Simulation summary

Crystal & Space group & System & Method & Surface energy σ [J/m2] \\
\hline
Ti₃Ta₁₈Nb₃Hg₅Cd & Cm & (001) surface plane & r²SCAN & 0.75 \\
LaYCoAlO₆ & P2₁ & (112) surface plane, spin-restricted & r²SCAN & 1.60 \\